According to DFT (LDA), Al4PAs3 (space group Cm) (on the lattice of Ga4PAs3) has a calculated E_gap of 1.64 eV.
According to DFT-r2SCAN, NaLaZr2O6 (space group Fm-3m) has a lattice parameter a of 8.238 Å, a density of 5.232 g cm⁻³ and an average distance from each atom to its closest neighbor of 2.230 Å.
At the DFT-r2SCAN level, MgAl3B8 (space group Pmmm) (+1.2% biaxial strain in the (001) plane) shows an electronic density of states near the Fermi level (within about 0.4 eV) of 0.098 states/eV per atom, a strain energy of 3.915 meV per atom and an average in-plane normal stress (+ tensile, − compressive) of 5.792 GPa.
At the DFT-r2SCAN level, tetragonal CoFe₃MnPt₃ (space group P4̄m2, tetragonal) shows an electronic density of states near the Fermi level (within about 0.2 eV) of 0.582 states/eV per atom, a spin polarization ratio near the Fermi energy of -50.19 % and a highest spin moment of any atom of 3.902 μB.